Computed values

Crystal  Symmetry  Functional  R2SCAN gap with the coupling [eV]
Ba2Si2O5(OH)2·H2O  Fdd2  r2SCAN + spin-orbit coupling  5.48